Calculations on a neutral P interstitial in Ga2Al3P3As2 (Imm2) (30-atom cell) with GGA-PBE yield a maximum host-atom displacement Δr_max of 1.080 Å. With PBE+D3(BJ), we obtain for a neutral titanium interstitial (Ti_i) in HfTiS2Se2 (P-3m1) (24 atoms per supercell) a maximum host-atom displacement Δr_max of 0.101 Å.